Crystal; Symmetry; Case; Method; Result
Sc4CN3; Pm-3m; -; r2SCAN, from the optical spectrum; plasma energy of the free electrons 4.04 eV
Cs2Pd3Te4; Fmmm; -; HSE06 hybrid DFT; "calculated least direct gap 1.57 eV; calculated band gap with spin-orbit coupling 1.23 eV; density 5.75 g/cm³; energy above competing phases -68 meV/atom"
TaWCN; Pmm2; spin-orbit: if heavy; the Boltzmann equation for a metal (on r2SCAN's electron-phonon coupling, with PBEsol's spin-orbit correction); "phonon-limited resistivity at 300 K 24.89 μΩ cm; phonon-limited resistivity at 300 K along the best direction in r2SCAN, with any correction for spin-orbit coupling 21.15 μΩ cm; ratio of the highest to the lowest resistivity by direction in r2SCAN, with any correction for spin-orbit coupling 1.69; mean free path of electrons at 300 K in r2SCAN, with any correction for spin-orbit coupling 38.1 nm; Drude lifetime of the electrons at 300 K in r2SCAN, with any correction for spin-orbit coupling 59.1 fs; resistivity at 300 K of a square wire 8 nm wide in r2SCAN, with any correction for spin-orbit coupling 57.8 μΩ cm"
HgTaO3; I4122; -; r2SCAN meta-GGA; lattice thermal conductivity in its best direction at 300 K by the Boltzmann equation in r2SCAN 2.54 W/(m K)
Ag4PbNiO6; P312; -; r2SCAN+U; "density 7.93 g/cm³; energy above competing phases 73 meV/atom; states at Fermi level 0.17 per eV per atom"
Al4O3(AsO4)2; P-1; temperature: 300; HSE06+D3; "lattice thermal conductivity in its best direction at 300 K by the Boltzmann equation in HSE06 7.88 W/(m K); mean lattice thermal conductivity with one isotope of each element at 300 K by the Boltzmann equation in HSE06 5.66 W/(m K); share of the heat-carrying phonons' scattering that is by four-phonon collisions at 300 K by the Boltzmann equation in HSE06 14.8 %; free path beyond which half of the heat is carried at 300 K by the Boltzmann equation in HSE06 14.4 nm; lattice thermal conductivity along a at 300 K by the Boltzmann equation in HSE06 7.13 W/(m K); lattice thermal conductivity along b at 300 K by the Boltzmann equation in HSE06 6.90 W/(m K)"
TiNb2C3; Immm; -; anisotropic Eliashberg theory in r2SCAN; superconducting temperature by anisotropic Eliashberg theory in r2SCAN 7.6 K
RuBeSi; Fdd2; -; r2SCAN with the gap of HSE06, with independent particles; highest principal refractive index at 1550 nm 4.48
PdGeTe (201) surface; P213; -; r2SCAN+rVV10; surface energy 0.90 J/m2
TbAs; Fm-3m; -; r2SCAN meta-GGA; "phonon-limited resistivity at 300 K along the best direction in r2SCAN 31.97 μΩ cm; ratio of the highest to the lowest resistivity by direction in r2SCAN 1.00; phonon-limited resistivity at 77 K by Ziman's formula in r2SCAN 4.42 μΩ cm; rise of the phonon-limited resistivity with temperature at 300 K in r2SCAN 0.366 % per K; Drude lifetime of the electrons at 300 K in r2SCAN 37.8 fs; plasma energy in r2SCAN 2.01 eV"
ZnIn6As4Se4; F-43m; -; r2SCAN+rVV10; "density 5.43 g/cm³; energy above competing phases 12 meV/atom; cohesive energy 3.23 eV/atom"
Sr4Ge3N2 (10-2) surface; P21/m; -; r2SCAN+rVV10; surface energy 0.92 J/m2